vacancy-compensated Ge-doped AlN in the layered hexagonal phase, kept flat, with 18.8% Ge and 6.25% vacancies per cation site, cell and ions relaxed to zero stress, single Al36Ge9N48 SQS cell; PBEsol (remark: the same calculation in HSE06 missed its lab check); calculated VBM–CBM gap (counting any defect levels): 2.15 eV
Ca-Hf co-doped h-BN-like Al0.75Sc0.25N (2.08% Ca, 2.08% Hf of cation sites), constrained to be planar, cell and ions relaxed to zero stress, single Al34Sc12HfCaN48 SQS cell; HSE06 on r²SCAN+rVV10 geometries (remark: this method missed its lab check); calculated VBM–CBM gap (counting any defect levels): 3.06 eV
Dy-doped rutile TiO2 with 2 Dy replacing Ti and 1 O vacancy per 16 formula units, relaxed to zero stress, lowest-energy configuration sampled, SG P1; HSE06 on r²SCAN+rVV10 geometries (remark: not checked against measurements; the rutile cell is partly reconstructed; the rutile cell can't hold a distortion that may lower it; 4f levels left out); calculated VBM–CBM gap: 3.72 eV
Ca-Ti co-doped h-BN-like GaN (25% Ca, 25% Ti of cation sites), constrained to be planar, cell and ions relaxed to zero stress, single Ga24Ca12Ti12N48 SQS cell; HSE06 on r²SCAN+rVV10 geometries (remark: this method missed its lab check); calculated VBM–CBM gap (counting any defect levels): 1.91 eV
brookite TiO2 with 1 Al for Ti and 1 Cl for O in 8 formula units, lowest arrangement found, stress-free, space group P1; HSE06 on r²SCAN+rVV10 geometries (remark: not checked against measurements; the brookite cell's phonons weren't tested); calculated VBM–CBM gap: 3.84 eV
wurtzite GaN co-doped with Ca (8.33% of cation sites) and Zr (8.33% of cation sites), (0001)-oriented film at +2% biaxial strain, single Ga40Ca4Zr4N48 special quasirandom structure; HSE06 on r²SCAN+rVV10 geometries (remark: this method missed its lab check); calculated VBM–CBM gap (counting any defect levels): 2.75 eV
B3-type Ga0.75Sc0.25N with In at 2.08% cation-site occupancy, cell and ions relaxed to zero stress, single Ga35Sc12InN48 SQS cell; HSE06 on r²SCAN+rVV10 geometries (remark: this method missed its lab check); calculated VBM–CBM gap (counting any defect levels): 3.54 eV
h-BN-like GaN with 16.7% Lu substitution on the cation sublattice, layers constrained to be planar, epitaxial constraint: wurtzite-phase (0001), biaxial strain +2%, single quasirandom configuration, Ga40Lu8N48; HSE06 on r²SCAN+rVV10 geometries (remark: this method missed its lab check); calculated VBM–CBM gap (counting any defect levels): 2.62 eV
Cd-substituted polar orthorhombic ZrO2 with Cd on 6.25% of cation sites and 3.12% of the O sites vacant to compensate it, zero stress, single Zr30Cd2O62 SQS, homogeneous polarization switching via the tetragonal phase; HSE06 on r²SCAN+rVV10 geometries; calculated VBM–CBM gap (at the transition state): 4.90 eV
180° domain wall on the (100) plane of Pca2_1 ZrO2, tetragonal distortion pattern preserved, polar layers aligned, strain perpendicular to the polar axis of -1.5% along a and 0% along b; HSE06 on r²SCAN+rVV10 geometries (remark: not checked against measurements); calculated VBM–CBM gap (of a single domain, on the supercell's k-mesh): 5.55 eV; calculated VBM–CBM gap (with the walls, on the supercell's k-mesh): 5.43 eV; VBM shift relative to a single domain: 0.03 eV; CBM relative to the single-domain CBM: -0.09 eV
ZrO2:Ce (Pca2₁, Ce on 6.25% of cation sites), cell and ions relaxed to zero stress, single Zr30Ce2O64 SQS cell; HSE06 (remark: not checked against measurements); calculated VBM–CBM gap (counting any defect levels): 4.10 eV
P21/c Hf0.5Zr0.5O2 with 6.25% of the cations replaced by Lu, charge-balanced by O vacancies at 1.56% site concentration, on a (001) polar-phase template at 0% epitaxial strain, in its own energetically favored orientation, one Hf15Zr15Lu2O63 quasirandom configuration; PBEsol (remark: not checked against measurements); calculated VBM–CBM gap (counting any defect levels): 3.47 eV
monoclinic (P21/c) HfO2 with Al on 12.5% of the cation sites and F on 6.25% of the anion sites, stress-free, one quasi-random Hf28Al4O60F4 cell; PBEsol (remark: not checked against measurements); calculated VBM–CBM gap (counting any defect levels): 4.11 eV
Y-substituted polar orthorhombic ZrO2 with Y on 6.25% of cation sites and 1.56% of the O sites vacant to compensate it, (001) thin film, in-plane biaxial strain -2%, one Zr30Y2O63 quasirandom supercell, homogeneous ferroelectric switching along the Pbcm path in which O²⁻ penetrates the cation planes; HSE06 on r²SCAN+rVV10 geometries; calculated VBM–CBM gap (at the transition state): 4.44 eV
Cd-substituted wurtzite ZnO (16.7% cation-site substitution), stress-free, one Zn40Cd8O48 SQS, homogeneous ferroelectric reversal along the path through the layered-hexagonal nonpolar reference; HSE06 on r²SCAN+rVV10 geometries; calculated VBM–CBM gap (at the transition state): 2.26 eV
antipolar orthorhombic Hf0.5Zr0.5O2 (Pbca) with 12.5 cat.% Al, 6.25 cat.% Si and charge-compensating oxygen vacancies (3.12% of O sites), cell and ions relaxed to zero stress, single Hf13Zr13Al4Si2O62 SQS cell; LDA (remark: not checked against measurements); calculated VBM–CBM gap (counting any defect levels): 3.79 eV
wurtzite Al0.75Sc0.25N with Y on 16.7% of the cation sites, (0001) film at -1% biaxial strain, one quasi-random Al28Sc12Y8N48 cell, uniform polarization reversal through the layered hexagonal structure; HSE06 on r²SCAN+rVV10 geometries; calculated VBM–CBM gap (at the transition state): 2.40 eV
tetragonal (P42/nmc) HfO2 co-doped with Al on 12.5% and Si on 6.25% of the cation sites, with compensating vacancies on 3.12% of the O sites, cell and ions relaxed to zero stress, single Hf26Al4Si2O62 SQS cell; r²SCAN (remark: not checked against measurements; the tetragonal cell is distorted, and is tetragonal only on average); calculated VBM–CBM gap (counting any defect levels): 4.73 eV
Mg-Ta co-doped h-BN-like AlN (25% Mg, 12.5% Ta of cation sites), constrained to be planar, epitaxial constraint: wurtzite-phase (0001), biaxial strain +1%, single quasirandom configuration, Al30Mg12Ta6N48; HSE06 on r²SCAN+rVV10 geometries (remark: this method missed its lab check); calculated VBM–CBM gap (counting any defect levels): 1.62 eV
polar orthorhombic (Pca21) HfO2, (101) film at +2% biaxial strain, uniform polarization reversal with the polar and spacer layers swapping roles; HSE06 on r²SCAN+rVV10 geometries (remark: another path to the same state is lower); calculated VBM–CBM gap (at the transition state): 6.72 eV
polar orthorhombic (Pca21) HfO2 with In on 12.5% of the cation sites and Ta on 12.5% of the cation sites, stress-free, one quasi-random Hf24In4Ta4O64 cell, uniform polarization reversal with oxygen crossing the cation planes, through Pbcm; HSE06 on r²SCAN+rVV10 geometries; calculated VBM–CBM gap (at the transition state): 5.15 eV
B3-type AlN with Ga at 16.7% cation-site occupancy, cell and ions relaxed to zero stress, single Al40Ga8N48 SQS cell; HSE06 on r²SCAN+rVV10 geometries (remark: this method missed its lab check); calculated VBM–CBM gap (counting any defect levels): 4.52 eV
stack of MoSe2, WSe2 and WSe2 (bottom to top) in AbA BcB CaC stacking, registry given bottom first, anions in caps, strained to a shared lattice constant a; rev-vdW-DF2 (remark: not checked against measurements); calculated VBM–CBM gap: 1.04 eV
t-phase ZrO2 (P42/nmc) with 3.12% Ba (cation-site basis) and 1.56% compensating O vacancies (O-site basis), cell and ions relaxed to zero stress, single Zr31BaO63 SQS cell; HSE06 on r²SCAN+rVV10 geometries (remark: not checked against measurements); calculated VBM–CBM gap (counting any defect levels): 5.53 eV
h-BN-like Al0.67Sc0.33N with 8.33% B substitution on the cation sublattice, layers constrained to be planar, epitaxial constraint: wurtzite-phase (0001), biaxial strain 0%, single quasirandom configuration, Al28Sc16B4N48; HSE06 on r²SCAN+rVV10 geometries (remark: this method missed its lab check); calculated VBM–CBM gap (counting any defect levels): 2.71 eV
wurtzite GaN with La on 25% of the cation sites, stress-free, one quasi-random Ga36La12N48 cell, lowest unconstrained path found for polarization reversal in 48 formula units; HSE06 on r²SCAN+rVV10 geometries; calculated VBM–CBM gap (at the transition state): 2.33 eV
Ti:Hf0.5Zr0.5O2 in the non-polar Pbcn phase, 12.5% Ti on cation sites, cell and ions relaxed to zero stress, single Hf14Zr14Ti4O64 SQS cell; HSE06 on r²SCAN+rVV10 geometries (remark: not checked against measurements); calculated VBM–CBM gap (counting any defect levels): 5.08 eV
perovskite (SrTiO3)_4 cell with 1 Sr missing and Ta occupying 2 of the Ti positions, relaxed to zero stress, lowest-energy configuration sampled, SG C2; HSE06 on r²SCAN+rVV10 geometries (remark: not checked against measurements; its symmetry isn't settled); calculated VBM–CBM gap: 3.57 eV
CaHfO3 with the perovskite structure, biaxially strained (001) film, ε = -1%, space group P21/m; DD-PBE0 on r²SCAN+rVV10 geometries (remark: not checked against measurements); calculated VBM–CBM gap: 6.69 eV
t-phase HfO2 (P42/nmc) with 6.25% Y (cation-site basis) and 1.56% compensating O vacancies (O-site basis), on a (111) polar-phase template at +2% epitaxial strain, in its own energetically favored orientation, one Hf30Y2O63 quasirandom configuration; r²SCAN (remark: not checked against measurements; the tetragonal cell is distorted, and is tetragonal only on average); calculated VBM–CBM gap (counting any defect levels): 4.84 eV
Y,Ti-codoped polar orthorhombic (Pca2_1) Hf0.5Zr0.5O2 with Y on 12.5% and Ti on 6.25% of the cation sites and compensating vacancies on 3.12% of the O sites, cell and ions relaxed to zero stress, single Hf13Zr13Y4Ti2O62 SQS cell; r²SCAN+rVV10 (remark: not checked against measurements); calculated VBM–CBM gap (counting any defect levels): 3.37 eV
tetragonal (P42/nmc) HfO2 with Sc on 3.12% of the cation sites and F on 1.56% of the anion sites, stress-free, one quasi-random Hf31ScO63F cell; HSE06 (remark: not checked against measurements; the tetragonal cell is distorted, and is tetragonal only on average); calculated VBM–CBM gap (counting any defect levels): 6.25 eV